Crystal, Space group, Method, Volume [Å³/atom]
CsCuWTe₄, "I4̄, tetragonal", r2SCAN meta-GGA, 35.9